{"formula": "La7Os4C9", "sg": "C2/m", "case": "r2SCAN structure, axes b < c < a", "xc": "LAK", "Fermi velocity averaged over the Fermi surface [×10⁵ m/s]": 2.03}
{"formula": "amorphous In-Ga-Zn-O (In:Ga:Zn = 2:1:1)", "case": "In atom (bonded to 6 O; 3.44 Å from the defect) at an O vacancy holding one H (charge -1; as H on metal; the missing O was bonded to 1 In, 1 Ga and 1 Zn; nearest metals In at 2.2 Å, In at 2.6 Å, Ga at 3.3 Å, Zn at 3.6 Å and Ga at 3.8 Å)", "xc": "DFT (r2SCAN)", "remark": "not checked against measurements; a learned potential made the glass; it may ionize in a larger cell; metals trap two of the electrons, and in HSE06 such forms are almost never as stable as charge +1; includes a lasting rearrangement of the glass; without the cell's charged background, about 0.2 eV higher per unit of positive charge; with the core hole its sign may differ", "initial-state In 1s core-level binding energy shift relative to the In average in the defect-free film [eV]": -0.16, "initial-state In 1s core-level shift (CLS) from the same atom's binding energy in the pristine structure [eV]": 0.05}
{"formula": "N occupying the oxygen site in amorphous 4:1:1 In-Ga-Zn oxide", "case": "charge -1, as a nitride ion, with N bonded to In at 2.14 Å, In at 2.17 Å, In at 2.20 Å, In at 2.20 Å", "xc": "DFT (r2SCAN)", "remark": "a learned potential made the glass", "ω_max of the defect (harmonic, host fixed) [cm⁻¹]": 592, "Bader charge of that N [e]": -1.54}
{"formula": "amorphous InGaZnO4", "case": "O atom (bonded to 2 In and 2 Zn; 3.52 Å from the defect) at an O vacancy holding one H (charge +1; as H on metal; the missing O was bonded to 2 In, 1 Ga and 1 Zn; nearest metals Ga at 1.7 Å, In at 2.4 Å, Zn at 2.6 Å, In at 2.8 Å and Zn at 3.2 Å)", "xc": "DFT (r2SCAN)", "remark": "such values missed their lab check; a learned potential made the glass", "oxygen-17 quadrupolar coupling C_Q [MHz]": -3.12, "η_Q": 0.44}
{"formula": "TaN(10-11) surface reaction Ta(NH)F3* → Ta(NH)F2* + F* (ε phase, N-terminated slab)", "xc": "harmonic transition-state theory on r²SCAN+rVV10//rev-vdW-DF2", "remark": "the same calculation in rev-vdW-DF2 missed its lab check on barriers; an earlier saddle may be higher", "200 °C forward rate constant, log10(k/s⁻¹)": 8.6, "300 °C forward rate constant, log10(k/s⁻¹)": 9.5, "400 °C forward rate constant, log10(k/s⁻¹)": 10.0, "log10 of the backward rate constant in site⁻¹ s⁻¹ at 300 °C and unit coverages": 4.5}
{"formula": "reaction Ru(chd)(CO)* → Ru(chd)* + CO* on Ru(0001)", "case": "chd: 1,3-cyclohexadiene", "xc": "optB88-vdW//rev-vdW-DF2", "remark": "this method puts whole depositions too far uphill", "reaction energy E_rxn, non-interacting separate adsorbates [eV]": -0.14}
{"formula": "the reaction Ti(N(CH3)2)(Cp)* → Ti(Cp)* + N(CH3)2* on Al-terminated γ-TiAl(110)", "xc": "rev-vdW-DF2", "remark": "this method puts whole depositions too far uphill", "reaction energy E_rxn, non-interacting separate adsorbates [eV]": 0.12}
{"formula": "an isolated pair of neutral C and Al atoms", "case": "lowest electronic state found, spin-unrestricted", "xc": "scalar-relativistic r²SCAN", "⟨S²⟩ value at R = 0.3 Å": 0.76, "⟨S²⟩ value at R = 0.35 Å": 0.83, "⟨S²⟩ value at R = 0.4 Å": 0.81, "⟨S²⟩ value at R = 0.45 Å": 0.78, "⟨S²⟩ value at R = 0.5 Å": 0.76, "⟨S²⟩ value at R = 0.6 Å": 0.75}
{"formula": "gas-phase bond fission of AlOCl2 yielding AlCl2 + O", "xc": "PBE0-D3(BJ)//ωB97X-D3(BJ)", "remark": "not checked against measurements", "D_0 [eV]": 4.41}
{"formula": "α-cristobalite SiO2(101) with 4.9 single silanols per nm²", "case": "C atom (in C4H11NSi; bonded to 3 H and Si) of the adsorbed product of the step O-SiMe2(NMe2)* + H → O-SiMe(NMe2)(CH2)* + H2 (earlier: SiMe2(NMe2)2 binds at O-H and loses NMe2 as HNMe2), coverage 0.61 per nm²", "xc": "r²SCAN on r²SCAN+rVV10 geometries", "remark": "the product may have lower forms", "Bader charge on C in the ground state [e]": -0.73, "Bader charge of C with the core hole (hole charge included) [e]": -1.41, "number of electrons gained by the adsorbate on core-hole formation from Bader analysis, which overestimates the charge transfer": 0.08}
{"formula": "H loss from CHC* to give C2* and H* on the Si-terminated (210) facet of TiSi (axis convention b < c < a)", "xc": "rev-vdW-DF2", "TS C···H distance (bond cleavage) [Å]": 1.52, "ν‡ (magnitude of the imaginary frequency, fixed slab) [cm⁻¹]": 1079, "net Bader charge of the adsorbate at the transition state [e]": -1.94, "zero-point vibrational energy correction to the forward reaction barrier [eV]": -0.15}
{"formula": "the first transition state in the aqueous cleavage of the Si-O bond of Si(CH3)(OH)2-OSi(OH)3 (a cluster model of a low-k organosilicate) by HF", "case": "3 further explicit waters, etchant at 1 mol/L, associative path; at this point: Si-F forms", "xc": "ωB97M-V/SMD//B3LYP-D4", "Wiberg bond index of the Si–O bond to the leaving group": 0.69, "IAO charge on the central Si atom [e]": 1.82, "leaving O atom charge (IAO) [e]": -1.01, "Si-F WBO (bond being formed)": 0.22}
{"formula": "IrH(CO)4* dissociation into IrH(CO)3* and CO* on Ir(111)", "xc": "harmonic transition-state theory on optB88-vdW//rev-vdW-DF2", "remark": "the same calculation in rev-vdW-DF2 missed its lab check on barriers; it probably has a faster way to split; no saddle, as the path falls straight to the products; a reactant or product has no intact minimum", "log10 of the backward rate constant in site⁻¹ s⁻¹ at 300 °C and unit coverages": 1.9}
{"formula": "intermediate in the gas-phase ligand-exchange reaction CuCl + BH3 → CuH + BH2Cl", "case": "singlet, with both the reactant and the product bonds", "xc": "ωB97M-V//ωB97X-D3(BJ)", "remark": "not checked against measurements", "enthalpy relative to the separated reactants at 298 K [kJ/mol]": -97.4}
{"formula": "adsorbed CF4 on a hydroxylated wurtzite ZnO(10-10) slab with 3.0 terminal OH, 3.0 bridging OH and 3.0 H2O per square nanometre", "case": "0.75 intact molecules per nm²", "xc": "r²SCAN+rVV10", "net Bader charge of the adsorbate [e]": -0.02, "change in vacuum level on adsorption [eV]": -0.02}
{"formula": "SiMe4 adsorbed on β-Si3N4(0001) with 6.0 OH and 6.0 NH per nm²", "case": "0.67 intact molecules per nm²", "xc": "rev-vdW-DF2//r²SCAN+rVV10", "remark": "not checked against measurements; the surface is metastable, as it has a lower form", "E_ad (negative values indicate attraction to the surface) [eV]": -0.31}
{"formula": "surface reaction Ti(NH3)Cl4_ads → Ti(NH3)Cl3_ads + Cl_ads on TiN(100), N/Ti termination", "xc": "harmonic transition-state theory on r²SCAN+rVV10//rev-vdW-DF2", "remark": "the same calculation in rev-vdW-DF2 missed its lab check on barriers; a lower minimum than the products' lies just after the saddle", "log10 of the backward rate constant in site⁻¹ s⁻¹ at 300 °C and unit coverages": 10.6}
{"formula": "substitutional Cl on Ni sites at the (111) twin boundary of MnP-type NiSi", "case": "one impurity atom per 1.14 nm²", "xc": "DFT (PBEsol)", "remark": "not checked against measurements; the cut leaves faces that lie above the crystal's plain ones", "Rice-Wang change in work of separation per solute atom, solute left in its as-cleaved position (negative if embrittling) [eV]": -4.13}
{"formula": "the gas-phase reaction TiCp(NMe2)3 → TiCpH(NMe2)2 + MeN=CH2", "xc": "transition-state theory on PBE0-D3(BJ)", "remark": "not checked against measurements", "common logarithm of the unimolecular rate coefficient in the high-pressure limit (s⁻¹), 200 °C": -11.5, "common logarithm of the unimolecular rate coefficient in the high-pressure limit (s⁻¹), 300 °C": -7.3, "common logarithm of the unimolecular rate coefficient in the high-pressure limit (s⁻¹), 400 °C": -4.4}
{"formula": "bare RuAl(110) surface", "case": "surface Ru atom (bonded to 6 Al and 4 Ru, and to F of the adsorbate; level with the adsorbate-free surface's top heavy atom; one of 2 alike) beside reacted SF6 (split into F3S (on Ru), 2 × F (on Al and Ru) and F (on Al)), areal coverage of 1.00 per square nanometer", "xc": "PBEsol ΔSCF on r²SCAN+rVV10 geometries", "remark": "its lab check passed, but had no case like this; its calibration, in a metal, may not carry over; other products may be lower", "Ru 3d5/2 core-level binding energy relative to E_F (calibrated against one experimental peak) [eV]": 278.60}
{"formula": "aluminum and tantalum co-doped tetragonal-phase ZrO2 (P42/nmc), at 6.25% and 6.25% of cation sites, respectively", "case": "epitaxially strained to the (001) plane of the polar phase at +2% biaxial strain, in its own lowest-energy orientation, single Zr28Al2Ta2O64 SQS", "xc": "DFT (r2SCAN)", "remark": "not checked against measurements; the tetragonal cell is distorted, and is tetragonal only on average", "shortest lattice parameter of the pseudocubic cell [Å]": 5.048, "intermediate pseudocubic lattice parameter [Å]": 5.131, "longest cell edge in the pseudocubic setting [Å]": 5.401}
{"formula": "single Ge-for-Ni substitution in the outermost atomic layer of the Ni-terminated (100) facet of δ-Ni2Si", "case": "axis convention b < a < c", "xc": "rev-vdW-DF2", "Ge height above the topmost atoms of the clean surface [Å]": 0.43, "off-site relaxation distance of germanium [Å]": 0.44, "closest germanium–silicon contact distance [Å]": 2.59, "closest germanium–nickel contact distance [Å]": 2.66, "Bader charge on Ge [e]": 0.15, "maximal displacement magnitude among host atoms [Å]": 0.34}
{"formula": "a rearranged form of bare C54-TiSi2(001), after adsorbing 11.5 Cl per nm²", "case": "1.57 nm² cell", "xc": "r²SCAN+rVV10", "remark": "a rebuilt layer, which a real surface needn't reach; from a provisional projection", "mean ICOHP of the intact back bonds to Si, Ti before the modification (surface Si bonded to 1 Cl of the added atoms) [eV]": -3.22, "mean ICOHP of the intact back bonds to Si, Ti after the modification (surface Si bonded to 1 Cl of the added atoms) [eV]": -2.46}
{"formula": "gallium(III) antimonide-I", "case": "Ge on the Ga site (Ge_Ga), charge state +1, free-carrier scattering neglected, defect concentration 1 × 10²⁰ cm⁻³", "xc": "HSE06 (partly with r²SCAN force constants) + T-matrix and Boltzmann transport", "remark": "the same calculation in r2SCAN missed its lab check on dopants that give free carriers; the change in the bonds probably reaches beyond the atoms calculated", "mean phonon-defect scattering rate at 0.5 THz (mass perturbation only) [ns⁻¹]": 2.9e-05, "mean phonon-defect scattering rate at 1 THz (mass perturbation only) [ns⁻¹]": 0.00067, "mean phonon-defect scattering rate at 1.5 THz (mass perturbation only) [ns⁻¹]": 0.011, "mean phonon-defect scattering rate at 2 THz (mass perturbation only) [ns⁻¹]": 0.048, "mean phonon-defect scattering rate at 3 THz (mass perturbation only) [ns⁻¹]": 0.0091}
{"formula": "a-Al2O3 with an OH site density of 7.2 sites/nm²", "case": "reaction O-[C3H9Si]* + MoO2Cl2 → O-MoO2Cl* + [C3H9Si]Cl at a full inhibitor layer of (diethylamino)trimethylsilane (bound by SiMe3(NEt2) + H* → SiC3H9* + C4H11N; 2.7 per nm²), less one molecule per cell,, A = 1.11 nm², P = 10 Pa", "xc": "transition-state theory on optB88-vdW//r²SCAN+rVV10", "remark": "not checked against measurements; one patch of a glass that a learned potential made; the slab has a lower form; with estimated vibrations", "log10 of the site-normalized net reaction rate in s⁻¹ at 250 °C, with competing channels neglected": -3.5, "log10 of the site-normalized net reaction rate in s⁻¹ at 400 °C, with competing channels neglected": -3.2, "log10 of the site-normalized net reaction rate in s⁻¹ at 550 °C, with competing channels neglected": -2.9}
{"formula": "oxygen interstitial (O_i) in a-In-Ga-Zn-O with In:Ga:Zn = 1:1:4", "case": "at a site where it rests at charge 0 as a peroxide ion, with O bonded to Zn at 1.94 Å, Zn at 1.94 Å, In at 2.54 Å, and O bonded to In at 2.12 Å, Zn at 2.21 Å", "xc": "HSE06 (relaxed in HSE06)", "remark": "a learned potential made the glass; not checked against measurements, and a related check on crystals missed; one site in one model; a lower form of another sort isn't counted", "charge-state transition level (0/−1) under the CBM [eV]": 0.48, "charge-state transition level (−1/−2) under the CBM [eV]": 1.51, "acceptor ionization energy (0/−1) [eV]": 1.88, "charge-state transition level (−1/−2) referenced to the VBM [eV]": 0.84}
{"formula": "cubic copper", "sg": "Fm-3m", "case": "vacancy-trapped argon, p(Ar) = 1 bar, vacancies in thermal equilibrium, compound formation neglected", "xc": "DFT (r2SCAN)", "remark": "not checked against measurements", "log₁₀ c_eq (dissolved Ar atoms per host atom, T = 100 °C)": -88.0, "log₁₀ c_eq (dissolved Ar atoms per host atom, T = 400 °C)": -51.6, "log₁₀ c_eq (dissolved Ar atoms per host atom, T = 800 °C)": -34.7}
{"formula": "reaction Ta(N(CH3)2)5(g) + Si2Cl6(g) + 1/2 H2(g) → TaSi2(s) + 5 HCN(g) + 5 CH4(g) + 6 HCl(g)", "xc": "r²SCAN+rVV10//rev-vdW-DF2", "remark": "this method missed its lab check, putting depositions too far uphill", "electronic contribution to the reaction energy [eV]": 11.40, "Gibbs reaction energy at 200 °C, all gases at 1 bar each [eV]": 0.60, "Gibbs reaction energy at 300 °C, all gases at 1 bar each [eV]": -1.37, "Gibbs reaction energy at 400 °C, all gases at 1 bar each [eV]": -3.34}
{"formula": "monoclinic HfO2", "sg": "P21/c", "case": "interstitial Mo, net spin 1 μB at charge +5 and 2 μB at charge +4", "xc": "HISS", "remark": "the spin is unsure; an unsure charge correction; such values missed their lab check", "vertical emission energy for radiative electron capture at charge state +5 [eV]": 3.93, "vertical photoionisation energy for electron release from charge state +4 [eV]": 6.01}
{"formula": "amorphous In-Ga-Zn oxide (In:Ga:Zn = 2:2:1)", "case": "Ga atom (bonded to 5 O; 2.84 Å from the defect) at interstitial H (charge +1; as a hydroxyl; nearest metals Ga at 2.4 Å, In at 2.5 Å, Ga at 2.7 Å, Ga at 2.8 Å and In at 3.2 Å)", "xc": "DFT (r2SCAN)", "remark": "not checked against measurements; a learned potential made the glass; without the cell's charged background, about 0.2 eV higher per unit of positive charge; with the core hole its sign may differ", "initial-state Ga 1s core-level binding energy shift relative to the Ga average in the defect-free film [eV]": -0.07, "initial-state Ga 1s core-level shift (CLS) from the same atom's binding energy in the pristine structure [eV]": -0.08}
{"formula": "amorphous In-Ga-Zn-O (In:Ga:Zn = 4:2:3)", "case": "H atom (neighbours In at 1.77 Å (which has 4 O), In at 1.86 Å (4 O); nearest O at 2.50 and 2.83 Å; H at 2.21 Å) at an O vacancy holding two H (charge 0; as two H on metals; the missing O was bonded to 3 In; nearest metals In at 2.0 Å, In at 2.2 Å, In at 2.3 Å, Ga at 3.0 Å and Zn at 3.1 Å)", "xc": "HSE06 on r²SCAN geometries", "remark": "such values missed their lab check, which had only other elements; a learned potential made the glass", "NQCC C_Q for ²H [MHz]": 0.095, "η_Q": 0.08}
{"formula": "isolated neutral Sr–Cs atom pair", "case": "state: lowest found, energy reference: free atoms", "xc": "scalar-relativistic MP2", "remark": "not checked against measurements", "interaction energy ΔE_int at 1.6 Å [eV]": 38.74, "interaction energy ΔE_int at 1.8 Å [eV]": 21.35, "interaction energy ΔE_int at 2 Å [eV]": 12.37, "interaction energy ΔE_int at 2.2 Å [eV]": 7.316, "interaction energy ΔE_int at 2.4 Å [eV]": 4.644, "interaction energy ΔE_int at 2.6 Å [eV]": 3.208}